{"compound": "GaP", "space_group": "F-43m", "system": "interstitial O at the P core of the Lomer edge dislocation, Burgers vector 1/2⟨110⟩, line along ⟨110⟩, glide plane (001), core structure: 5/7 ring, one defect per 15.4 Å of line", "method": "HSE06 on r2SCAN geometries", "remark": "not checked against measurements; the crystal between the cell's cores is strongly sheared", "most stable charge state at the dislocation core with the Fermi level at mid-gap [e]": 0.00, "most stable charge state in the bulk with the Fermi level at mid-gap [e]": 0.00, "charge transition level ε(0/-2) at the dislocation core, relative to the bulk VBM [eV]": 1.24, "charge transition level ε(0/-2) in the bulk, relative to the VBM [eV]": 2.02}
{"compound": "Rh_i in amorphous SiO2", "system": "EF = Eg/2 above the VBM", "method": "HSE06 on r2SCAN geometries", "remark": "not checked against measurements; a learned potential made the glass", "minimum-energy charge state q [e]": 1}
{"compound": "Al interstitial defect in hydrogenated a-C with 36 at.% H", "system": "EF = Eg/2 above the VBM", "method": "PBEsol on r2SCAN geometries", "remark": "not checked against measurements; the glass is a bond-switching model; no lower charge was tried; charge or spin leaves the guest in some cells; an electronic state is unsure", "minimum-energy charge state q [e]": 0.00}
{"compound": "silicon", "space_group": "Fd-3m", "system": "As on Si's site at the 90° Shockley partial, Burgers vector 1/6⟨112⟩, line along ⟨110⟩, glide plane (111), core structure: glide set, with the double-period reconstruction, one defect per 15.4 Å of line", "method": "HSE06 on r2SCAN geometries", "remark": "not checked against measurements", "most stable charge state at the dislocation core with the Fermi level at mid-gap [e]": 1, "most stable charge state in the bulk with the Fermi level at mid-gap [e]": 1}
{"compound": "SiC", "space_group": "P63mc", "system": "Ti on Si's site at the C core of the basal 90° Shockley partial, 4H polytype, Burgers vector 1/3⟨1-100⟩, line along ⟨11-20⟩, glide plane (0001), core structure: glide set, with the double-period reconstruction, one defect per 12.3 Å of line", "method": "HSE06 on r2SCAN geometries", "remark": "not checked against measurements", "most stable charge state at the dislocation core with the Fermi level at mid-gap [e]": 0.00, "most stable charge state in the bulk with the Fermi level at mid-gap [e]": 0.00, "charge transition level ε(0/-2) at the dislocation core, relative to the bulk VBM [eV]": 2.37, "charge transition level ε(0/-1) in the bulk, relative to the VBM [eV]": 3.00}
{"compound": "Sn_i in amorphous AlN", "system": "EF = Eg/2 above the VBM", "method": "HSE06 on r2SCAN geometries", "remark": "not checked against measurements; a learned potential made the glass", "minimum-energy charge state q [e]": 1}
{"compound": "an extra Ni atom in hydrogenated amorphous silicon nitride (SiN:H) with 20% H", "system": "Fermi level at mid-gap", "method": "r2SCAN", "remark": "not checked against measurements; the glass is a bond-switching model", "minimum-energy charge state q [e]": 0.00}
{"compound": "gallium arsenide", "space_group": "F-43m", "system": "Mg on Ga's site at the As core of the Lomer edge dislocation, Burgers vector 1/2⟨110⟩, line along ⟨110⟩, glide plane (001), core structure: 5/7 ring, one defect per 16.0 Å of line", "method": "HSE06 on r2SCAN geometries", "remark": "not checked against measurements; the crystal between the cell's cores is strongly sheared", "most stable charge state at the dislocation core with the Fermi level 47% of the way up the gap [e]": -1, "lowest-formation-energy charge state in the bulk crystal, EF − EV = 47% of Eg [e]": -1}